barium copper ruthenium oxide Ba2CuRuO6 (I4/mmm, no. 139) / r2SCAN+U / formation energy -1.95 eV atom⁻¹